Simulation summary

| formula | case | theory | remark | log10 of the net rate per site in s⁻¹, ignoring competing reactions (150 °C) | log10 of the net rate per site in s⁻¹, ignoring competing reactions (250 °C) | log10 of the net rate per site in s⁻¹, ignoring competing reactions (350 °C) |
|---|---|---|---|---|---|---|
| amorphous SiO2 with 4.1 OH per nm² | reaction O-[C6H15Si]* + Ru(EtCp)2 → O-Ru(EtCp)* + [C6H15Si]EtCp (Ru(EtCp)2 = bis(ethylcyclopentadienyl)ruthenium) at a full inhibitor layer of butyl(dimethylamino)dimethylsilane (bound by SiMe2(nBu)(NMe2) + H* → SiC6H15* + C2H7N; 2.1 per nm²), less one molecule per cell,, 1.45 nm² cell, gas at 10 Pa | transition-state theory on r²SCAN+rVV10 | not checked against measurements; a higher saddle may lie on the way; from a constrained structure, not a true saddle; one patch of a glass that a learned potential made; the slab has a lower form; with estimated vibrations | -39.5 | -32.4 | -27.6 |